PBEsol+D3 gives H(O) (1-fold site) in rhombohedral Ag3AsO4 in R3c (1 out of 16) (remark: doubtful: it includes the strain energy of another functional's geometry) a substitution energy of 2.2 eV.